Simulation summary

[r²SCAN] FeN2 in Pnnm, #58: ρ = 5.77 g/cc, energy relative to competing phases = 269 meV/atom, E_coh = 4.58 eV/atom, density of states at the Fermi level = 0.22 per eV per atom
[RPA, on RPBE's structures] MoB-type WB (001), sites: 1: ΔE_ads of H2O at the RPA level = -0.73 eV, ΔE_ads of NH3 at the RPA level = -1.34 eV, RPA adsorption energy difference (H2O minus NH3) = 0.61 eV
[r²SCAN] ScAu4 in I4/m, #87: modulus of rigidity (G) = 44 GPa, Young's modulus = 119 GPa
[r2SCAN+rVV10] tetragonal BaO2 (001): specific surface energy = 0.5 J m-2
[r2SCAN+rVV10] Ga3W(NO2)4(NO3)16 (001) in P1, #1 (remark: perhaps lowered by a distortion): specific surface energy = 0.2 J m-2
[HSE06] BeCdGe2P4 in I-4, #82: cell volume per atom = 20 A^3/atom
[r²SCAN] MgZrN2 in I41/amd, #141: minimum site-exchange energy of two unlike atoms = 0.41 eV
[r²SCAN] La2ReO5 in I4/m, #87, neutral point defect Va_La: ΔM_tot per vacancy = 1 μ_B